## amorphous Ga-Zn oxide (Ga:Zn = 5:1), O atom (bonded to 3 Ga; 3.46 Å from the defect) at an O vacancy holding one H (charge +1; as H on metal; the missing O was bonded to 3 Ga; nearest metals Ga at 1.7 Å, Ga at 1.8 Å, Ga at 2.6 Å, Ga at 3.3 Å and Ga at 3.4 Å)
DFT-r2SCAN results
remark: not checked against measurements; a learned potential made the glass; includes a lasting rearrangement of the glass; without the cell's charged background, about 0.2 eV higher per unit of positive charge; with the core hole its sign may differ
O 1s binding energy shift in the initial-state approximation, relative to the O mean in the pristine film: -0.04 eV
initial-state O 1s core-level binding energy shift relative to the same atom in the defect-free structure: -0.06 eV

## amorphous In-Ga-Zn oxide (In:Ga:Zn = 1:4:1), O atom (bonded to 3 Ga; 2.73 Å from the defect) at interstitial H (charge -1; as a hydroxyl; nearest metals Ga at 2.4 Å, In at 2.7 Å, Ga at 3.0 Å, Ga at 3.3 Å and Ga at 3.4 Å)
DFT-r2SCAN results
remark: not checked against measurements; a learned potential made the glass; metals trap two of the electrons, and in HSE06 such forms are almost never as stable as charge +1; includes a lasting rearrangement of the glass; without the cell's charged background, about 0.2 eV higher per unit of positive charge; with the core hole its sign may differ
O 1s binding energy shift in the initial-state approximation, relative to the O mean in the pristine film: -0.14 eV
initial-state O 1s core-level binding energy shift relative to the same atom in the defect-free structure: 0.17 eV